{"formula": "CsMg4Bi3", "sg": "P4/mmm", "xc": "rSCAN", "reciprocal of the direction-averaged inverse hole effective mass [m0]": 0.718}